DFT results

Crystal  Case  Method  Remark  log10[k(100 °C)/s⁻¹], starting from the adsorbed state  log10[k(200 °C)/s⁻¹], starting from the adsorbed state  log10[k(300 °C)/s⁻¹], starting from the adsorbed state  log10[k(400 °C)/s⁻¹], starting from the adsorbed state
OH-terminated α-cristobalite SiO₂(101), 4.9 single SiOH/nm²  reaction O-SnCl* + Sb(SiMe3)3 → O-Sn(Sb(SiMe3)2)* + SiMe3Cl (ligand swap with a co-reactant; following O-H* + SnCl2 → O-SnCl* + HCl; the grafted Sn is bonded to one O and one OH of the surface), 1.63 nm² surface cell  transition-state theory on r²SCAN+rVV10  not checked against measurements  -5.5  -1.8  0.7  2.4